1. HfWO4 (P4/mmm, #123), (101) surface, 11.5 Å film: PET-OMat-S (machine-learned potential) specific surface energy 1.05 J m-2
2. anti-K2NiF4-type Ca4P2O, (100) surface, 11.3 Å film: r2SCAN specific surface energy 1.02 J m-2
3. ZrTaC2 (P4/mmm, #123), (110) surface, 6.9 Å film: r2SCAN (remark: doubtful: it includes the strain energy of another functional's geometry) specific surface energy 1.54 J m-2
4. Ti5Te4 (I4/m, #87), (001) surface, 7.4 Å film: PBE specific surface energy 1.09 J m-2
5. MnP-type PdGe (Pnma, #62), (001) surface, 6.3 Å film: PBE specific surface energy 1.15 J m-2
6. GaSb, (110) surface, 11.0 Å film: PBE specific surface energy 0.45 J m-2
7. MoPt2-type VPt2 (Immm, #71), (001) surface, 16.9 Å film: PBEsol (remark: doubtful: it includes the strain energy of another functional's geometry) specific surface energy 2.68 J m-2
8. Ta2NbN3 (Imm2, #44), (010) surface, 4.5 Å film: PBEsol specific surface energy 3.50 J m-2
9. TiMoAl4 (C2/m, #12), (001) surface, 12.1 Å film: r2SCAN specific surface energy 1.78 J m-2
10. CuAlNCl (P3m1, #156), (11-20) surface, 9.7 Å film: SevenNet-l3i5+D3(BJ) (machine-learned potential) specific surface energy 1.08 J m-2
11. TlSbPBr (R3m, #160), (11-20) surface, 4.0 Å film: PET-OMat-S (machine-learned potential) specific surface energy 0.20 J m-2
12. GaAlN2 (P3m1), (11-20) surface, 7.9 Å film: PET-OMAD-S (machine-learned potential) specific surface energy 2.08 J m-2
13. HgCd2S2Se (P3m1, #156), (11-20) surface, 6.4 Å film: MACE-MPA-0 (machine-learned potential) specific surface energy 0.27 J m-2
14. RbAu (Pm-3m, #221), (110) surface, 8.9 Å film: PBE specific surface energy 0.15 J m-2
15. PdAg2 (C2/m, #12), (100) surface, 16.9 Å film: EAM (force field) specific surface energy 1.39 J m-2
16. TaWMo (Fmm2, #42), (010) surface, 11.5 Å film: PBE specific surface energy 2.81 J m-2
17. MoPtNi (Imm2, #44), (100) surface, 4.0 Å film: PBEsol specific surface energy 2.75 J m-2
18. thortveitite-type Y2Si2O7, (110) surface, 5.4 Å film: LDA (remark: doubtful: it includes the strain energy of another functional's geometry) specific surface energy 1.39 J m-2
19. TiW4 (C2/m, #12), (100) surface, 19.4 Å film: WC (remark: doubtful: it includes the strain energy of another functional's geometry) specific surface energy 3.67 J m-2
20. Cd3SSe2 (P-3m1, #164), (10-10) surface, 13.6 Å film: PBEsol specific surface energy 0.56 J m-2
21. CsI3 (Pnma, #62), (001) surface, 5.2 Å film: PW91 (remark: doubtful: it includes the strain energy of another functional's geometry) specific surface energy 0.06 J m-2
22. wurtzite InP (P63mc), (10-10) surface, 10.7 Å film: PET-OMAD-S (machine-learned potential) specific surface energy 0.61 J m-2; vs measured: InP (F-43m): surface energy = 0.86 J/m² ((110) face, fracture surface energy)
23. tetragonal ZrO2, (100) surface, 7.2 Å film: revPBE (remark: doubtful: it includes the strain energy of another functional's geometry) specific surface energy 0.69 J m-2; vs measured: ZrO2 (tetragonal, P42/nmc): mean surface energy = 0.9 J/m² (powder, nanostructure, surface enthalpy, nanocrystalline, area from XRD crystallite size, oxide melt solution calorimetry)
24. ordered CdSe0.5Te0.5 (P3m1, #156), (11-20) surface, 6.8 Å film: PBE specific surface energy 0.20 J m-2
25. Zr2CN (R-3m, #166), (11-20) surface, 8.2 Å film: PBE specific surface energy 2.92 J m-2
26. BaNCSCl (P21/m), (010) surface, 9.1 Å film: RPBE (remark: doubtful: it includes the strain energy of another functional's geometry) specific surface energy 0.17 J m-2
27. SnO2 (P3221, #154), (0001) surface, 8.4 Å film: r2SCAN+rVV10 specific surface energy 0.87 J m-2
28. TiGeO4 (Cmmm, #65), (010) surface, 9.6 Å film: MACE-MPA-0 (machine-learned potential) specific surface energy 0.94 J m-2
29. Mo, (111) surface, 5.4 Å film: PBEsol specific surface energy 3.41 J m-2; vs measured: Mo (Im-3m): mean surface energy = 1.96 J/m² (solid-vapor, at the melting point)
30. In3Al2As4Sb (Cm, #8), (010) surface, 8.5 Å film: PET-OMat-S (machine-learned potential) specific surface energy 0.49 J m-2
31. In (Im-3m, #229), (001) surface, 11.4 Å film: PBEsol (remark: doubtful: it includes the strain energy of another functional's geometry) specific surface energy 0.52 J m-2; vs measured: In (I4/mmm): mean surface energy = 0.674 J/m² (high temperature, near melting point)
32. AgCu2Sn (Pmn21, #31), (100) surface, 6.7 Å film: PBEsol specific surface energy 0.96 J m-2